Calculated properties

V<sub>3</sub>Mn<sub>4</sub>Al (Pmmm)
functional: r2SCAN+rVV10
shear modulus: 85 GPa
Young's modulus: 199 GPa

MgZn<sub>2</sub>Se<sub>3</sub> (Cmc2<sub>1</sub>)
functional: r2SCAN+rVV10
shear modulus: 23 GPa
Young's modulus: 62 GPa

CrB-type ZrAl (Cmcm)
functional: r²SCAN
shear modulus: 74 GPa
Young's modulus: 184 GPa

ErV4Al8 (I4/mmm)
functional: r²SCAN
shear modulus: 71 GPa
Young's modulus: 172 GPa

HfTiN (Pmn2<sub>1</sub>)
functional: r²SCAN
shear modulus: 115 GPa
Young's modulus: 290 GPa

Ba<sub>3</sub>AlP<sub>3</sub> (Cmce)
functional: r2SCAN+rVV10
shear modulus: 21 GPa
Young's modulus: 54 GPa

CuCoBr4 (P2/m)
functional: r²SCAN
shear modulus: 8 GPa
Young's modulus: 21 GPa

barium azide (P2<sub>1</sub>/m)
functional: r²SCAN
shear modulus: 12 GPa
Young's modulus: 34 GPa